Computed values

crystal; symmetry; case; functional; remark; result
Al3 As2 B1 P2; P3m1, No. 156; Zn-on-B substitution, on 1 of 4 sublattice sites; r²SCAN; -; substitutional energy -0.9 eV
Mg2CdZn3O6; R3, No. 146; -; LAK; doubtful: it includes the strain energy of another functional's geometry; formation energy referenced to the P3m1 phases of MgZnO2 and CdZnO2 -7.057 meV/atom
Sn2SiGeO8; Pmmm; -; r²SCAN; -; bulk elastic modulus 235 GPa
Na6AsPSe8; P-4, No. 81; -; PET-OMAD-S (machine-learned potential); -; average volume per atom 24 Å³ per atom
HfZrO4; I41/a; (110) surface, 5.3 Å film; HSE06@PBE; -; ionisation energy 6.2 eV
Mg2SSe; I-4m2, No. 119; chlorine replacing sulfur (ClS), site fraction 1/8; revPBE; doubtful: it includes the strain energy of another functional's geometry; substitutional energy 1.6 eV
GaTe (gallium monotelluride); -; 2D form; PBE+D3; -; ionisation energy 5.1 eV
In2Ga4P3Sb3; Pmm2; neutral O interstitial, 24-atom cell; r²SCAN; -; largest displacement of a host atom 0.410 Å
Zr2Rh; I4/mcm; Au substituting for Rh, 1 in 8; r²SCAN; -; substitutional energy 0.4 eV
(11-20) Hf3NbC4 surface; R-3m, No. 166; 4.9 Å thick film; PBE; -; "average nearest-neighbor distance 2.224 Å; slab thickness between the outermost nuclei 3.235 Å; minimum distance between any two atoms 2.161 Å"
(10-10) Ti3CN2 surface; P-3m1, No. 164; 10.4 Å thick film; SevenNet-l3i5 (machine-learned potential); -; E_surf 2.8 J/m²
(010) Ge3Si2C surface; Cm, No. 8; 7.2 Å thick film; r²SCAN; -; calculated electronic band gap 0.3 eV